Calculated properties

| crystal | system | functional | remark | core-level Ti 2p3/2 binding-energy shift (relative to the substrate's own line) [eV] |
|---|---|---|---|---|
| TiN(111) covered by 2/3 ML O + 1/3 ML OH, both on the N sites that continue the bulk lattice | surface Ti atom (bonded to 3 O, and to O and N of the adsorbate; 0.8 Å above the adsorbate-free surface's top heavy atom) beside intact adsorbed NO, surface concentration Γ = 1.08 nm⁻² | PBEsol ΔSCF on r2SCAN+rVV10 geometries | its lab check passed, but had no case like this; an idealized termination; a bond of the surface opens | 1.11 |
| clean C54 TiSi2(001) surface | surface Ti atom (bonded to 6 Si, and to O of the adsorbate; level with the adsorbate-free surface's top heavy atom) beside reacted N2O (split into N2 (on Ti) and O (on Si and Ti)), surface concentration Γ = 0.64 nm⁻² | RPBE ΔSCF on r2SCAN+rVV10 geometries | its lab check passed, but had no case like this; the thin slab distorts; the surface is metastable, as it has a lower form; other products may be lower | 0.73 |